DFT results

crystal & space group & case & theory & result \\
\hline
Y2OS2 & P21/c & - & LDA & calculated min. direct gap 2.466 eV \\
InAl2As2Sb & I-4m2 & - & HSE06 & calculated min. direct gap 1.381 eV \\
ordered In0.5Ga0.5As0.25Sb0.75 & P3m1 & (11-20) slab, slab thickness = 11.0 Å & PBEsol & calculated min. direct gap 0.641 eV \\
CsAsH2 & Cm & (010) surface, 14.8 Å film & HSE06 & calculated min. direct gap 2.608 eV \\
HgGa4As4S & R3m & (11-20) slab, slab thickness = 8.0 Å & HSE06 & calculated min. direct gap 1.999 eV \\
Ra2PdO3 & Immm & (001) slab, slab thickness = 6.7 Å & r2SCAN & calculated min. direct gap 0.695 eV \\
GaTaO4 & Pnc2 & (010) slab, slab thickness = 11.6 Å & HISS & calculated min. direct gap 5.679 eV \\
LiLa2TaO6 & R-3 & - & HSE06 & calculated min. direct gap 5.730 eV; mh* (harmonic average over directions) 1.297 mₑ \\
ordered Hg0.4Zn0.6Se0.8Te0.2 & Imm2 & (010) slab, slab thickness = 4.2 Å & r2SCAN & calculated min. direct gap 1.245 eV \\
FrZnAs & P-6m2 & (11-20) slab, slab thickness = 10.6 Å & HSE06 & calculated min. direct gap 1.491 eV \\
AgH3NBr & P21/m & (010) slab, slab thickness = 8.9 Å & HSE06 & calculated min. direct gap 3.726 eV \\
NaLiZnSe2 & C2/m & - & HISS & calculated min. direct gap 3.195 eV \\